Calculated properties

interstitial fluorine in a monoclinic HfO2(010) stack between TiN(001) electrodes, enriched by 7.5 O per nm², at interface 1, 0.6 Å away from the last atomic plane of the electrode, 9.4×10¹³ cm⁻²
functional: LAK
remark: one site in one model; includes a wider rearrangement of the stack; not checked against measurements
defect formation energy, EF set by the metal electrode, μ from the total energy of the F2 molecule: -2.68 eV

an O vacancy in a stack of monoclinic ZrO2(010) between TiN(001) electrodes with 5.5 more O per nm², 2.0 Å from the electrode's outer plane at interface 1, at a site bonded to 1 Ti + 2 Zr, 9.2×10¹³ per cm²
functional: PBEsol
remark: one site in one model; the defect moves or rebonds away from this site; includes another atom's leaving its site; not checked against measurements
defect formation energy, EF set by the metal electrode, μ from the total energy of the O2 molecule: 1.34 eV
scavenging energy to move this site's O into the electrode (negative if favourable), on an inner site of the electrode's N, which is pushed towards the interface or into it: 0.34 eV
scavenging energy for moving this site's O into an existing N vacancy in the electrode (negative = favourable): -3.17 eV
O transfer energy from this site to the nearer interface (negative = favourable): -0.32 eV

interstitial F in a stack of orthorhombic Hf0.5Zr0.5O2 between TiN(111) electrodes with 5.6 more O per nm², at interface 2, 2.1 Å away from the last atomic plane of the electrode, 6.3×10¹³ cm⁻²
functional: LAK
remark: one site in one model; not checked against measurements
defect formation energy, EF set by the metal electrode, μ from the total energy of the F2 molecule: -4.06 eV

Al substituting for Hf in a Ti3AlC(001)/monoclinic HfO2(001)/Ti3AlC(001) stack, 2.8 Å from the outer electrode plane, interface 1, nearest neighbours 6 O, 7.5×10¹³ per cm²
functional: PBEsol
remark: one site in one model; not checked against measurements
E^f with the electron chemical potential at the electrode Fermi level, referred to elemental fcc Al and hcp Hf: 0.97 eV

V_O in an Mo(110)/a-Al2O3/Mo(110) stack with 6.2 extra O atoms per nm², in a-Al2O3, 3.7 Å from the outermost atomic plane of the electrode at interface 1, coordinated by 3 Al, 8.9×10¹³ cm⁻²
functional: LAK
remark: one site in one model; includes a wider rearrangement of the stack; not checked against measurements
defect formation energy, EF set by the metal electrode, μ from the total energy of the O2 molecule: 7.03 eV
O scavenging energy with the electrode interior taking up this site's O interstitially (negative = energy gain): 6.00 eV
O transfer energy from this site to the nearer interface (negative = favourable): 2.37 eV

Cl on O's site in a stack of amorphous SiO2 between Ru(0001) electrodes with 1.1 more O per nm², 9.8 Å from the electrode's outer plane at interface 2, in the amorphous SiO2, at a site bonded to 2 Si, 10.5×10¹³ per cm²
functional: LAK
remark: one site in one model; the defect moves or rebonds away from this site; a lone defect's would differ; not checked against measurements
defect formation energy for electrons exchanged with the electrode Fermi level, with respect to Cl2 and O2 molecules: 4.75 eV

interstitial O atom in a symmetric Pt(111)/amorphous ZrO2/Pt(111) structure, at interface 2, 0.9 Å away from the last atomic plane of the electrode, 9.9×10¹³ cm⁻²
functional: r2SCAN
remark: one site in one model; not checked against measurements
defect formation energy, EF set by the metal electrode, μ from the total energy of the O2 molecule: -1.29 eV

interstitial O in a stack of monoclinic HfO2(010) between Mo(110) electrodes with 5.6 more O per nm², sheet concentration of 9.4×10¹³ cm⁻² in monoclinic-phase HfO2, located 3.8 Å from the electrode's outer atomic plane at interface 1
functional: r2SCAN
remark: one site in one model; the defect moves or rebonds away from this site; only one void was searched; not checked against measurements
defect formation energy, EF set by the metal electrode, μ from the total energy of the O2 molecule: -3.90 eV

N_i in the W(110)/a-HfO2/W(110) stack with 6.2 excess O per nm², at interface 1, 1.3 Å away from the last atomic plane of the electrode, 8.8×10¹³ cm⁻²
functional: HSE06
remark: one site in one model; includes a wider rearrangement of the stack; not checked against measurements
defect formation energy, EF set by the metal electrode, μ from the total energy of the N2 molecule: -1.72 eV

substitutional Cl on the O site in the W(001)/orthorhombic Hf0.5Zr0.5O2/W(001) stack, d = 2.3 Å from the electrode's outermost plane, interface 1, 2 Hf + 1 W coordination, 7.5×10¹³ cm^-2
functional: PBEsol
remark: one site in one model; includes a wider rearrangement of the stack; not checked against measurements
defect formation energy for electrons exchanged with the electrode Fermi level, with respect to Cl2 and O2 molecules: 2.81 eV

substitutional H_O in the a-SiO2-based stack between Mo(110) electrodes, O excess 1.8 nm⁻², in a-SiO2, 9.2 Å from the outermost atomic plane of the electrode at interface 1, coordinated by 2 Si, 8.9×10¹³ cm⁻²
functional: HSE06
remark: one site in one model; includes a wider rearrangement of the stack; not checked against measurements
defect formation energy for electrons exchanged with the electrode Fermi level, with respect to H2 and O2 molecules: 6.42 eV

interstitial H in a stack of amorphous Ta2O5 between TiN(001) electrodes with 5.2 more O per nm², 10.4 Å from the electrode's outer plane at interface 2, in the amorphous Ta2O5, 8.6×10¹³ per cm²
functional: HSE06
remark: one site in one model; includes a wider rearrangement of the stack; only one void was searched; not checked against measurements
defect formation energy, EF set by the metal electrode, μ from the total energy of the H2 molecule: -0.12 eV

F on O's site in a stack of monoclinic HfO2(001) between TaC(001) electrodes, 2.1 Å from the electrode's outer plane at interface 1, at a site bonded to 2 Hf + 1 Ta, 7.5×10¹³ per cm²
functional: r2SCAN
remark: one site in one model; only metastable here; not checked against measurements
defect formation energy for electrons exchanged with the electrode Fermi level, with respect to F2 and O2 molecules: 0.34 eV

N vacancy in a TaN(001)/amorphous HfO2/TaN(001) stack, electrode side of interface 1, 4.5 Å from the interface, 6 Ta neighbours, 8.0×10¹³ /cm²
functional: LAK
remark: one site in one model; not checked against measurements
defect formation energy, EF set by the metal electrode, μ from the total energy of the N2 molecule: 0.49 eV